Computed values

According to r2SCAN, monazite-type EuPO4 has a saturation magnetization of 0.98 T.
At the r2SCAN level, Nb2VGe2 (P4/mbm) shows a saturation magnetization of 0.13 T and a spin polarization at the Fermi level of 36 %.
At the r2SCAN level, Nb6Cr5Al (Immm) shows a saturation magnetization of 0.10 T and a spin polarization at the Fermi level of -36 %.
At the r2SCAN level, Sc3GeN (P4/mbm) shows a saturation magnetization of 0.12 T and a spin polarization at the Fermi level of -11 %.
According to r2SCAN+rVV10, K2Cu2MnTe4 (C2/m) has a saturation magnetization of 0.17 T and a spin polarization at the Fermi level of 58 %.
At the r2SCAN level, FeCo6 (I4/mmm) shows a saturation magnetization of 2.15 T and a spin polarization at the Fermi level of -68 %.
According to r2SCAN+rVV10, Cs3PbCe3Te8 (R-3m) has a saturation magnetization of 0.018 T and a spin polarization at the Fermi level of 96 %.
At the r2SCAN+U level, RbPb2CeBr8 (P2/m) shows a saturation magnetization of 0.025 T.
According to r2SCAN, NbMnRh2 (P4/mmm) has a saturation magnetization of 0.76 T and a spin polarization at the Fermi level of -81 %.
According to r2SCAN, Sc6Ni7Al16 (Fm-3m) has a saturation magnetization of 0.054 T and a spin polarization at the Fermi level of 7 %.
At the r2SCAN level, TiMn2Pt3 (Cmmm) shows a saturation magnetization of 0.17 T and a spin polarization at the Fermi level of 44 %.
At the r2SCAN+rVV10 level, K2AcPuSe4 (P2/m) shows a saturation magnetization of 0.23 T.
At the r2SCAN level, TaNi3Se4 (P-43m) shows a saturation magnetization of 0.21 T and a spin polarization at the Fermi level of -98 %.
According to r2SCAN, Na4Ce3SnS8 (R-3m) has a saturation magnetization of 0.020 T and a spin polarization at the Fermi level of 30 %.
At the r2SCAN level, MgWNi14 (P4/mmm) shows a saturation magnetization of 0.44 T and a spin polarization at the Fermi level of -78 %.
At the r2SCAN+rVV10 level, K2NaCu2Br6 (C2/m) shows a saturation magnetization of 0.035 T and a spin polarization at the Fermi level of -100 %.
At the r2SCAN+U level, LiCr(PO4)F (P-1) shows a saturation magnetization of 0.41 T.
According to r2SCAN+U+rVV10, CrVO2Br2 (Pmm2) has a saturation magnetization of 0.55 T.
At the r2SCAN level, Ni2PtCu (Cmmm) shows a saturation magnetization of 0.35 T and a spin polarization at the Fermi level of -55 %.
At the r2SCAN level, Fe2RuPt8 (C2/m) shows a saturation magnetization of 0.82 T and a spin polarization at the Fermi level of -20 %.
At the r2SCAN level, Ra2YbAg5S6 (C2/m) shows a saturation magnetization of 0.027 T and a spin polarization at the Fermi level of -59 %.
According to r2SCAN, Ba2ZnTcO6 (Fm-3m) has a saturation magnetization of 0.088 T and a spin polarization at the Fermi level of 100 %.
At the r2SCAN level, LaY3Mg6 (P21/m) shows a saturation magnetization of 0.032 T and a spin polarization at the Fermi level of 9 %.
At the r2SCAN level, NbMnCoPt (Pmmm) shows a saturation magnetization of 0.60 T and a spin polarization at the Fermi level of -91 %.
According to r2SCAN, CaScSn (Pnma) has a saturation magnetization of 0.14 T and a spin polarization at the Fermi level of 100 %.
According to r2SCAN+rVV10, Ag(PF6)2 (P-1) has a saturation magnetization of 0.066 T.
According to r2SCAN, CoNi2Cu (P4/mmm) has a saturation magnetization of 0.84 T and a spin polarization at the Fermi level of -61 %.
At the r2SCAN+rVV10 level, C20H40CuN6O6 (P-1) shows a saturation magnetization of 0.021 T.
At the r2SCAN+U level, KNiGa2(PO4)3·2H2O (C2/c) shows a saturation magnetization of 0.082 T.
At the r2SCAN level, La4AlGe3 (Pmm2) shows a saturation magnetization of 0.003 T and a spin polarization at the Fermi level of -10 %.
At the r2SCAN level, Co2Rh4Pt3 (C2/m) shows a saturation magnetization of 0.71 T and a spin polarization at the Fermi level of -12 %.
According to r2SCAN, Ba2Sr6Ca3 (Immm) has a saturation magnetization of 0.006 T and a spin polarization at the Fermi level of 4 %.